DFT results

| crystal | symmetry | case | method | cell volume per atom [A^3/atom] |
|---|---|---|---|---|
| hexagonal VTaC2 | P-6m2, #187 | uniaxial strain ε = +2% along [0001] | PET-OMat-S (machine-learned potential) | 10.2 |
| tetragonal Al2Pt4NbTi | P4/mmm, #123 | - | DFT-PBE | 15.6 |
| trigonal ordered HgS0.25Se0.75 | P3m1, #156 | - | Stillinger-Weber (force field) | 27.3 |
| half-Heusler titanium cobalt antimonide | F-43m, #216 | uniaxial strain ε = -1.2% along [110] | optB88-vdW | 16.9 |
| trigonal ZrCdCSe | P3m1, #156 | - | r2SCAN+SOC | 22.9 |
| Ag2CuSn | P-6m2 | at 8 GPa | PET-MAD-S 1.6 (machine-learned potential) | 16.7 |
| Na8GaNbO8 | C2/m | - | DFT (LDA) | 14.4 |
| monoclinic Al4NbMo | P2, #3 | - | CHGNet 0.3.0 (machine-learned potential) | 15.9 |